Relaxed structures from a DFT study of these cases:
- an O vacancy with 2 La in place of 2 Hf beside it near the interface of orthorhombic HfO2(100) on amorphous SiO2
- an O vacancy near the interface of orthorhombic HfO2(100) on amorphous SiO2

They can include metastable forms and reference structures, such as a clean host or a free molecule. Learned potentials proposed many of the starting structures, and made any amorphous part.

A periodic cell (Hf48La2O173Si37, charge +2), relaxed in r2SCAN:
260
Lattice="11.2608 0 0 0.0512 11.2991 0 0 0 25.829" pbc="T T T"
O 9.622 7.977 0.002
O 11.166 10.228 0.019
O 6.707 1.068 0.121
O 2.825 6.024 0.187
O 4.911 7.669 0.229
O 9.273 1.88 0.285
O 0.302 6.744 0.324
O 7.219 8.839 0.273
O 4.848 4.126 0.42
O 2.447 10.925 0.398
Hf 2.422 1.835 0.917
Hf 9.07 4.091 0.923
Hf 1.064 4.93 0.909
Hf 3.544 9.307 1.096
Hf 4.613 5.878 1.243
Hf 11.255 8.572 1.157
Hf 6.818 10.691 1.239
Hf 5.89 2.775 1.329
Hf 10.441 0.6 1.414
Hf 8.193 7.378 1.396
O 8.771 10.679 1.744
O 4.24 1.571 1.771
O 10.863 3.663 1.824
O 6.542 6.174 1.868
O 1.846 8.412 1.895
O 0.969 1.08 2.445
O 7.691 3.306 2.399
O 2.034 3.395 2.405
O 5.352 10.048 2.412
O 9.91 7.89 2.54
O 8.863 5.578 2.561
O 4.159 7.89 2.65
O 6.496 1.004 2.702
O 3.284 5.564 2.672
O 11.017 10.179 2.668
O 0.745 6.078 2.94
O 5.322 3.927 3.048
O 7.502 8.596 3.018
O 3.043 10.65 3.026
O 9.788 1.594 3.111
Hf 4.629 0.501 3.583
Hf 0.286 2.822 3.576
Hf 7.04 5.08 3.608
Hf 2.423 7.282 3.582
Hf 9.26 9.644 3.687
Hf 5.644 8.547 3.947
Hf 7.947 1.796 3.984
Hf 3.44 4.035 3.977
Hf 10.279 6.269 3.974
Hf 1.283 10.817 3.959
O 3.486 1.93 4.448
O 10.305 4.2 4.489
O 5.818 6.478 4.478
O 1.265 8.727 4.501
O 8.087 11.036 4.525
O 0.526 1.267 5.022
O 7.3 3.541 5.037
O 9.55 8.064 5.036
O 5.064 10.306 5.029
O 2.753 5.79 5.098
O 1.679 3.524 5.171
O 8.44 5.801 5.184
O 3.939 8.038 5.239
O 6.156 1.283 5.264
O 10.696 10.316 5.263
O 4.668 4.225 5.71
O 0.171 6.491 5.716
O 6.925 8.775 5.705
O 2.466 11.01 5.73
O 9.138 1.988 5.759
Hf 2.303 1.771 6.221
Hf 9.103 4.061 6.223
Hf 4.58 6.306 6.221
Hf 0.098 8.578 6.237
Hf 6.864 10.84 6.241
Hf 10.338 0.593 6.596
Hf 5.87 2.857 6.589
Hf 1.381 5.101 6.589
Hf 8.116 7.395 6.554
Hf 3.665 9.619 6.586
O 10.923 3.923 7.115
O 6.411 6.198 7.119
O 1.942 8.483 7.121
O 4.136 1.721 7.163
O 8.666 10.728 7.17
O 0.865 1.093 7.611
O 3.177 5.597 7.648
O 9.879 7.931 7.614
O 7.643 3.422 7.68
O 5.435 10.176 7.674
O 2.009 3.341 7.819
O 8.795 5.649 7.787
O 4.325 7.897 7.828
O 6.545 1.131 7.857
O 11.026 10.139 7.869
O 0.796 6.217 8.328
O 9.762 1.686 8.409
O 5.3 3.921 8.423
O 7.522 8.465 8.382
O 3.103 10.713 8.39
Hf 0.219 2.852 8.838
Hf 6.98 5.199 8.832
Hf 2.538 7.371 8.806
Hf 4.765 0.622 8.854
Hf 9.239 9.674 8.905
Hf 10.2 6.417 9.118
Hf 7.901 1.936 9.229
Hf 3.432 3.958 9.205
Hf 1.254 10.752 9.17
Hf 5.702 8.644 9.264
O 10.331 4.298 9.746
O 1.327 8.701 9.7
O 5.785 6.551 9.812
O 3.505 1.862 9.863
O 8.171 11.189 9.912
O 0.568 1.245 10.161
O 2.728 5.725 10.171
O 9.608 8.114 10.194
O 8.414 5.937 10.336
O 5.161 10.463 10.32
O 7.337 3.728 10.368
O 6.148 1.51 10.461
O 1.649 3.438 10.465
O 3.906 8.043 10.457
O 10.672 10.373 10.482
O 9.102 2.179 11.023
O 4.47 4.169 11.049
O 11.177 6.386 11.036
O 6.941 8.951 11.001
O 2.173 10.838 11.114
Hf 9.107 4.278 11.425
Hf 4.411 6.241 11.373
Hf 10.283 0.712 11.522
Hf 2.346 1.492 11.469
Hf 6.775 11.076 11.478
Hf 1.19 5.089 11.629
Hf 8.19 7.512 11.701
La 0.432 8.581 11.772
Hf 6.062 3.301 12.061
O 6.228 5.614 12.245
O 10.903 3.694 12.303
La 3.841 9.512 12.366
O 2.438 6.579 12.523
O 8.675 11.132 12.464
O 9.507 8.65 12.735
O 0.553 1.353 12.754
O 3.733 0.882 12.876
O 6.335 1.467 12.949
O 8.93 5.824 12.925
O 2.101 3.258 13.107
O 7.865 3.683 13.214
O 4.664 7.216 13.273
O 5.682 10.521 13.302
Si 0.483 2.86 13.394
O 7.163 7.833 13.392
O 9.703 11.086 13.512
O 4.72 3.408 13.585
Si 6.141 6.64 13.583
O 0.701 5.395 13.673
Si 5.123 0.731 13.758
O 2.067 9.508 13.756
Si 2.023 6.169 14.12
Si 9.611 9.473 14.098
Si 8.171 5.016 14.166
Si 3.306 3.608 14.269
O 11.059 9.039 14.614
O 3.114 5.139 14.715
O 6.745 5.65 14.718
O 11.174 2.831 14.844
Si 1.37 8.907 15.061
O 1.814 7.359 15.162
O 8.553 9.452 15.272
O 4.948 0.988 15.357
O 2.928 2.566 15.443
O 9.077 4.991 15.494
O 0.279 0.409 15.915
Si 11.024 1.914 16.16
Si 4.174 2.052 16.359
O 9.449 1.808 16.476
O 9.577 7.405 16.537
O 1.492 9.541 16.536
O 5.021 3.423 16.602
Si 9.512 5.815 16.842
Si 8.98 8.9 16.756
Si 0.368 10.578 17.095
O 0.575 2.677 17.32
O 7.476 3.234 17.318
O 10.898 5.124 17.302
O 10.182 9.851 17.296
O 7.619 8.99 17.608
O 3.726 1.497 17.814
Si 8.653 2.267 17.808
Si 6.037 3.739 17.827
O 8.586 5.67 18.137
Si 11.102 3.8 18.23
O 6.085 5.282 18.322
O 0.708 0.04 18.457
O 8.07 0.957 18.539
O 9.705 3.111 18.719
O 5.61 2.779 19.052
Si 6.963 8.871 19.095
Si 7.374 5.861 19.166
O 5.342 8.922 19.232
Si 4.287 1.891 19.318
O 0.748 4.154 19.483
O 7.361 7.402 19.623
O 1.166 6.804 19.674
Si 8.346 0.166 19.924
O 0.462 9.306 19.913
Si 0.242 10.893 19.936
O 7.579 10.076 19.975
O 4.716 0.548 20.083
O 9.95 11.173 20.082
O 3.324 2.713 20.345
Si 1.17 5.368 20.43
O 2.947 8.66 20.396
O 7.556 4.996 20.514
Si 1.41 8.172 20.513
Si 4.537 8.708 20.64
O 2.67 5.154 20.955
O 0.95 0.379 21.105
O 7.955 1.14 21.125
O 5.116 4.392 21.199
Si 3.604 3.936 21.412
O 5.053 7.374 21.388
Si 4.662 0.167 21.666
O 0.181 5.443 21.709
O 4.923 9.879 21.689
Si 6.596 4.627 21.767
O 0.899 7.943 22.035
O 3.246 0.522 22.291
Si 7.218 1.682 22.421
O 7.141 3.281 22.441
Si 1.671 0.667 22.509
O 5.769 0.981 22.513
Si 0.383 6.611 22.816
O 6.494 5.805 22.874
Si 5.414 7.01 22.921
O 3.393 3.66 23
O 1.368 2.144 23.105
O 1.267 10.882 23.637
O 8.105 1.337 23.742
O 4.065 6.65 23.717
O 10.281 6.741 23.659
O 6.116 8.251 23.722
O 1.568 6.267 23.843
Si 2.507 2.837 24.077
Si 2.775 6.969 24.668
O 3.304 1.722 24.917
Si 7.915 1.893 25.224
Si 10.106 6.42 25.244
O 2.61 8.498 25.168
Si 5.844 8.698 25.228
Si 1.16 11.065 25.219
O 1.875 3.574 25.44
O 10.614 4.762 25.476
O 7.421 3.396 25.586
O 5.181 10.122 25.629
O 0.595 1.234 25.746
O 8.574 5.875 25.805

A periodic cell (Hf48La2O173Si37, charge -2), relaxed in r2SCAN:
260
Lattice="11.2608 0 0 0.0512 11.2991 0 0 0 25.829" pbc="T T T"
O 9.651 7.951 0.022
O 11.194 10.179 0.008
O 6.734 1.033 0.106
O 2.874 5.994 0.145
O 4.943 7.617 0.212
O 9.3 1.862 0.268
O 0.356 6.742 0.308
O 7.247 8.816 0.261
O 4.879 4.112 0.394
O 2.469 10.899 0.383
Hf 2.422 1.807 0.948
Hf 9.096 4.081 0.947
Hf 1.109 4.941 0.988
Hf 3.57 9.302 1.147
Hf 11.278 8.547 1.19
Hf 5.896 2.759 1.336
Hf 4.632 5.845 1.273
Hf 6.843 10.667 1.261
Hf 10.454 0.574 1.424
Hf 8.208 7.352 1.414
O 4.256 1.547 1.75
O 8.792 10.662 1.719
O 10.889 3.638 1.819
O 6.567 6.152 1.865
O 1.879 8.378 1.878
O 0.986 1.042 2.427
O 2.041 3.348 2.406
O 7.702 3.274 2.393
O 5.36 10.001 2.404
O 8.88 5.548 2.543
O 3.222 5.511 2.619
O 4.178 7.826 2.641
O 9.923 7.857 2.553
O 6.501 0.974 2.684
O 11.024 10.154 2.658
O 0.737 6.054 2.91
O 5.323 3.945 3.001
O 7.514 8.587 2.988
O 3.058 10.611 2.986
O 9.801 1.571 3.086
Hf 4.652 0.465 3.608
Hf 0.295 2.794 3.607
Hf 7.069 5.051 3.631
Hf 2.446 7.253 3.618
Hf 9.29 9.603 3.724
Hf 7.968 1.76 4.004
Hf 3.458 4.006 3.997
Hf 10.287 6.236 4.012
Hf 5.667 8.51 3.976
Hf 1.298 10.785 3.976
O 3.512 1.909 4.405
O 10.317 4.176 4.476
O 5.827 6.436 4.467
O 1.266 8.699 4.47
O 8.106 10.998 4.499
O 0.539 1.234 4.992
O 7.308 3.502 5.024
O 9.549 8.03 5.048
O 5.071 10.265 5.014
O 1.699 3.484 5.146
O 2.775 5.746 5.061
O 6.186 1.214 5.223
O 8.441 5.764 5.16
O 3.934 8.003 5.217
O 10.72 10.284 5.246
O 9.149 1.954 5.727
O 4.692 4.175 5.695
O 0.214 6.47 5.668
O 6.931 8.719 5.665
O 2.488 10.979 5.681
Hf 4.582 6.281 6.245
Hf 2.321 1.744 6.254
Hf 9.103 4.044 6.29
Hf 0.095 8.555 6.273
Hf 6.894 10.796 6.274
Hf 10.343 0.574 6.635
Hf 5.904 2.769 6.592
Hf 1.391 5.054 6.61
Hf 8.128 7.348 6.625
Hf 3.669 9.607 6.616
O 4.167 1.587 7.08
O 10.947 3.897 7.09
O 1.953 8.458 7.095
O 8.703 10.688 7.146
O 6.379 6.141 7.181
O 0.884 1.056 7.563
O 3.185 5.568 7.586
O 9.901 7.889 7.611
O 5.447 10.163 7.649
O 7.665 3.403 7.699
O 8.808 5.626 7.732
O 6.612 1.076 7.829
O 2.038 3.312 7.8
O 4.359 7.873 7.804
O 11.037 10.095 7.848
O 0.805 6.209 8.244
O 9.769 1.698 8.34
O 7.52 8.514 8.265
O 5.333 3.611 8.383
O 3.093 10.646 8.352
Hf 2.541 7.337 8.8
Hf 4.793 0.6 8.889
Hf 0.247 2.789 8.882
Hf 6.8 5.098 8.925
Hf 9.228 9.644 8.951
Hf 10.221 6.314 9.135
Hf 3.528 3.932 9.233
Hf 1.252 10.671 9.219
Hf 7.939 1.946 9.316
Hf 5.73 8.699 9.276
O 10.284 4.2 9.704
O 3.431 1.754 9.798
O 1.404 8.644 9.763
O 8.334 0.011 9.927
O 0.561 1.153 10.088
O 2.661 5.697 10.121
O 6.309 6.824 10.101
O 9.547 8.001 10.16
O 8.478 5.809 10.31
O 5.071 10.383 10.289
O 6.176 1.381 10.4
O 3.99 7.915 10.373
O 10.669 10.248 10.409
O 1.602 3.407 10.497
O 7.229 3.705 10.504
O 7.201 9.214 10.764
O 0.048 6.293 10.905
Hf 4.574 6.044 11.014
O 9.18 2.237 11.076
O 4.389 3.809 11.089
O 2.174 10.824 11.108
Hf 2.228 1.51 11.419
Hf 9.116 4.251 11.444
Hf 7.975 7.484 11.521
Hf 10.013 0.43 11.619
Hf 6.805 11.09 11.581
Hf 1.431 5.152 11.707
La 0.259 8.452 11.873
Hf 5.929 3.33 12.258
La 3.727 9.472 12.28
O 10.913 4.114 12.534
O 5.855 5.423 12.528
O 8.358 0.015 12.593
O 0.333 1.523 12.561
O 3.22 5.654 12.595
O 8.733 5.947 12.838
O 6.341 7.839 12.799
O 9.196 8.512 12.812
O 3.53 0.885 12.934
O 6.138 1.491 13.029
O 1.949 3.304 13.171
O 1.267 6.636 13.209
O 10.691 10.535 13.204
Si 0.336 2.907 13.335
O 5.502 10.519 13.281
O 7.803 3.773 13.355
Si 5.755 6.632 13.674
O 2.006 9.341 13.739
Si 4.925 0.707 13.766
O 4.569 3.377 13.805
Si 9.79 9.452 13.984
Si 8.093 5.191 14.136
Si 2.694 6.411 14.141
O 4.293 7.096 14.193
Si 3.108 3.596 14.368
O 10.997 8.559 14.702
O 11.064 2.87 14.812
O 6.797 6.003 14.762
O 2.719 5.003 14.999
Si 1.339 8.706 15.069
O 8.72 9.707 15.178
O 4.799 0.899 15.398
O 9.091 5.165 15.417
O 2.124 7.358 15.406
O 2.751 2.467 15.503
O 0.265 0.497 15.931
Si 10.972 1.982 16.135
Si 4.034 1.986 16.355
O 9.402 1.849 16.491
O 1.4 9.559 16.473
O 4.894 3.359 16.616
O 9.4 7.549 16.64
Si 8.948 9.104 16.664
Si 9.435 5.95 16.795
Si 0.356 10.624 17.05
O 0.487 2.797 17.293
O 7.379 3.237 17.293
O 10.818 5.283 17.324
O 10.144 9.973 17.349
O 7.53 9.247 17.465
Si 8.602 2.335 17.796
Si 5.929 3.721 17.79
O 3.646 1.468 17.86
O 8.451 5.628 18.02
Si 11.023 3.925 18.19
O 5.949 5.276 18.266
O 0.754 0.057 18.435
O 8.045 1.035 18.572
O 9.631 3.223 18.697
Si 7.258 5.903 19.032
Si 6.932 8.983 18.951
O 5.545 2.796 19.062
O 5.322 9.061 19.215
Si 4.233 1.893 19.326
O 0.694 4.247 19.446
O 7.283 7.47 19.374
O 1.233 6.875 19.697
Si 8.37 0.188 19.904
O 7.64 10.075 19.916
Si 0.274 10.945 19.906
O 0.479 9.356 19.95
O 4.7 0.569 20.107
O 9.985 11.257 20.064
O 3.285 2.703 20.385
O 7.467 5.117 20.429
Si 1.168 5.421 20.412
O 2.977 8.748 20.477
Si 1.441 8.237 20.551
Si 4.582 8.797 20.648
O 2.653 5.148 20.952
O 0.975 0.422 21.093
O 7.943 1.08 21.155
O 5.088 4.386 21.224
Si 3.574 3.933 21.439
O 5.122 7.445 21.351
Si 4.673 0.221 21.694
Si 6.586 4.672 21.709
O 0.174 5.505 21.687
O 5.006 9.941 21.718
O 0.901 7.989 22.06
O 3.245 0.507 22.318
O 7.222 3.335 22.323
Si 7.23 1.734 22.408
Si 1.669 0.677 22.52
O 5.744 1.107 22.516
O 6.507 5.832 22.833
Si 0.402 6.639 22.828
Si 5.437 7.047 22.895
O 3.366 3.672 23.025
O 1.364 2.153 23.114
O 4.074 6.673 23.646
O 1.256 10.878 23.626
O 8.106 1.394 23.727
O 10.305 6.74 23.674
O 6.137 8.264 23.719
O 1.606 6.273 23.811
Si 2.496 2.833 24.116
Si 2.812 6.968 24.659
O 3.301 1.701 24.912
O 2.656 8.493 25.147
Si 7.931 1.886 25.238
Si 5.861 8.674 25.245
Si 1.177 11.034 25.223
Si 10.143 6.402 25.268
O 1.881 3.557 25.476
O 10.651 4.761 25.502
O 7.436 3.385 25.59
O 5.197 10.095 25.638
O 0.605 1.201 25.733
O 8.598 5.854 25.793

A periodic cell (Hf48La2O173Si37), relaxed in r2SCAN:
260
Lattice="11.2608 0 0 0.0512 11.2991 0 0 0 25.829" pbc="T T T"
O 9.648 7.97 0.018
O 11.184 10.209 0.015
O 6.732 1.062 0.109
O 2.866 6.012 0.154
O 4.939 7.647 0.214
O 9.294 1.882 0.274
O 0.343 6.752 0.317
O 7.245 8.832 0.27
O 4.872 4.124 0.404
O 2.464 10.913 0.379
Hf 2.429 1.823 0.929
Hf 9.096 4.093 0.936
Hf 1.1 4.944 0.948
Hf 3.567 9.305 1.106
Hf 11.278 8.567 1.175
Hf 6.838 10.687 1.241
Hf 5.903 2.775 1.332
Hf 4.636 5.866 1.254
Hf 10.453 0.594 1.414
Hf 8.212 7.37 1.406
O 8.787 10.677 1.733
O 4.257 1.566 1.759
O 10.891 3.654 1.819
O 6.569 6.165 1.864
O 1.876 8.402 1.886
O 0.985 1.062 2.428
O 7.708 3.295 2.398
O 2.05 3.371 2.41
O 5.366 10.028 2.399
O 9.929 7.881 2.55
O 3.261 5.539 2.637
O 8.887 5.568 2.555
O 4.184 7.86 2.638
O 6.504 0.995 2.696
O 11.028 10.173 2.661
O 0.755 6.072 2.924
O 5.335 3.945 3.021
O 7.522 8.595 3.006
O 3.061 10.639 2.997
O 9.801 1.59 3.095
Hf 4.644 0.487 3.59
Hf 0.307 2.807 3.584
Hf 7.07 5.07 3.621
Hf 2.454 7.27 3.597
Hf 9.282 9.635 3.703
Hf 7.961 1.786 3.992
Hf 3.463 4.023 3.983
Hf 10.3 6.262 3.992
Hf 5.667 8.536 3.955
Hf 1.301 10.804 3.959
O 3.516 1.922 4.436
O 10.333 4.192 4.477
O 5.845 6.468 4.469
O 1.282 8.718 4.486
O 8.102 11.028 4.514
O 0.548 1.249 4.992
O 7.315 3.528 5.034
O 9.568 8.056 5.042
O 5.081 10.293 5.016
O 2.782 5.767 5.073
O 1.706 3.5 5.165
O 8.467 5.786 5.173
O 3.949 8.02 5.218
O 10.719 10.305 5.247
O 6.176 1.268 5.267
O 9.163 1.977 5.729
O 4.705 4.207 5.687
O 0.21 6.482 5.697
O 6.947 8.763 5.682
O 2.502 11.002 5.694
Hf 2.314 1.753 6.238
Hf 9.139 4.04 6.233
Hf 4.605 6.288 6.229
Hf 0.113 8.572 6.251
Hf 6.884 10.834 6.257
Hf 10.347 0.585 6.61
Hf 5.89 2.837 6.618
Hf 1.4 5.075 6.596
Hf 8.14 7.39 6.577
Hf 3.675 9.611 6.593
O 10.95 3.906 7.099
O 6.443 6.177 7.13
O 1.965 8.477 7.114
O 4.146 1.745 7.185
O 8.684 10.716 7.159
O 0.869 1.069 7.557
O 3.204 5.564 7.605
O 9.921 7.891 7.618
O 7.68 3.397 7.689
O 5.446 10.178 7.653
O 2.001 3.308 7.823
O 8.843 5.628 7.755
O 4.373 7.867 7.785
O 11.03 10.107 7.837
O 6.565 1.125 7.877
O 0.848 6.185 8.296
O 7.544 8.478 8.317
O 9.765 1.695 8.368
O 5.324 3.946 8.395
O 3.103 10.702 8.354
Hf 7.076 5.137 8.808
Hf 2.576 7.347 8.808
Hf 4.784 0.607 8.909
Hf 0.221 2.798 8.885
Hf 9.24 9.66 8.919
Hf 10.274 6.37 9.137
Hf 3.446 3.862 9.197
Hf 5.709 8.703 9.247
Hf 1.254 10.672 9.185
Hf 7.937 1.919 9.319
O 10.289 4.251 9.705
O 1.369 8.631 9.727
O 3.479 1.82 9.894
O 6.111 6.608 9.915
O 8.305 11.262 9.918
O 0.596 1.162 10.074
O 2.868 5.678 10.12
O 9.571 8.037 10.191
O 8.491 5.875 10.291
O 4.018 7.983 10.336
O 5.096 10.418 10.278
O 10.658 10.277 10.405
O 6.163 1.467 10.465
O 1.632 3.449 10.515
O 7.293 3.738 10.457
O 7.078 9.118 10.846
O 4.573 4.084 10.949
O 0.113 6.34 10.949
O 9.171 2.221 11.092
O 2.113 10.753 11.109
Hf 4.616 6.142 11.229
Hf 2.186 1.435 11.45
Hf 9.143 4.253 11.416
Hf 8.016 7.506 11.529
Hf 6.772 11.092 11.604
Hf 10 0.424 11.652
Hf 1.445 5.21 11.746
La 0.306 8.552 11.847
Hf 6.004 3.263 12.202
La 3.757 9.421 12.337
O 10.916 4.051 12.449
O 3.046 6.61 12.486
O 6.029 7.484 12.544
O 0.33 1.498 12.587
O 8.422 11.224 12.581
O 8.741 5.924 12.794
O 9.131 8.495 12.829
O 3.495 0.706 12.885
O 5.443 5.189 12.908
O 6.217 1.43 12.992
O 1.98 3.258 13.147
O 10.7 10.479 13.206
Si 0.348 2.912 13.33
O 7.734 3.814 13.328
O 5.515 10.531 13.279
O 4.499 2.888 13.642
O 1.18 5.893 13.59
Si 4.903 0.773 13.748
O 1.955 9.141 13.709
Si 5.646 6.539 13.841
Si 9.772 9.416 13.998
Si 8.129 5.214 14.132
Si 2.687 6.387 14.241
Si 3.159 3.423 14.333
O 4.316 7.117 14.498
O 10.958 8.451 14.645
O 11.083 2.882 14.804
O 3.198 4.925 14.8
O 6.915 6.133 14.753
Si 1.273 8.623 15.088
O 8.718 9.693 15.184
O 4.768 0.837 15.395
O 9.131 5.148 15.391
O 2.736 2.417 15.532
O 2.028 7.265 15.47
O 0.258 0.498 15.918
Si 10.972 1.988 16.132
Si 4.028 1.913 16.387
O 1.345 9.539 16.43
O 9.4 1.856 16.469
O 4.901 3.286 16.583
O 9.402 7.539 16.632
Si 8.93 9.089 16.681
Si 9.441 5.938 16.791
Si 0.335 10.627 17.043
O 0.486 2.798 17.29
O 7.371 3.209 17.276
O 10.816 5.276 17.332
O 10.128 9.971 17.341
O 7.51 9.233 17.46
Si 8.598 2.316 17.788
Si 5.92 3.683 17.773
O 3.635 1.417 17.885
O 8.422 5.607 17.977
Si 11.015 3.915 18.2
O 5.929 5.243 18.229
O 0.758 0.042 18.42
O 8.052 1.01 18.558
O 9.622 3.209 18.689
O 5.532 2.77 19.047
Si 7.234 5.879 19.002
Si 6.922 8.969 18.955
O 5.317 9.068 19.228
Si 4.228 1.867 19.348
O 7.258 7.445 19.346
O 0.682 4.234 19.456
O 1.22 6.866 19.694
Si 8.376 0.172 19.899
O 0.472 9.348 19.941
O 7.662 10.049 19.909
Si 0.28 10.937 19.9
O 4.712 0.557 20.135
O 9.995 11.267 20.059
O 3.275 2.688 20.387
O 7.454 5.096 20.398
Si 1.16 5.415 20.414
Si 1.436 8.231 20.543
O 2.97 8.742 20.468
Si 4.572 8.793 20.655
O 2.647 5.143 20.947
O 0.998 0.413 21.077
O 7.934 1.061 21.147
O 5.083 4.375 21.202
Si 3.571 3.929 21.427
O 5.111 7.435 21.351
Si 4.679 0.206 21.722
Si 6.582 4.659 21.687
O 0.172 5.5 21.694
O 4.991 9.922 21.743
O 0.906 7.988 22.058
O 3.253 0.511 22.344
O 7.215 3.323 22.308
Si 7.233 1.723 22.401
Si 1.673 0.676 22.51
O 5.757 1.082 22.545
O 6.502 5.815 22.818
Si 0.398 6.643 22.821
Si 5.44 7.036 22.887
O 3.372 3.68 23.019
O 1.366 2.151 23.11
O 1.246 10.885 23.623
O 8.118 1.405 23.726
O 4.079 6.679 23.66
O 10.301 6.755 23.672
O 6.155 8.246 23.719
O 1.595 6.276 23.822
Si 2.5 2.839 24.097
Si 2.807 6.972 24.651
O 3.307 1.719 24.916
Si 7.931 1.907 25.227
O 2.646 8.498 25.153
Si 5.87 8.686 25.229
Si 1.17 11.055 25.214
Si 10.137 6.419 25.258
O 1.881 3.567 25.464
O 10.646 4.771 25.492
O 7.436 3.405 25.592
O 5.205 10.11 25.62
O 0.605 1.222 25.736
O 8.599 5.871 25.801
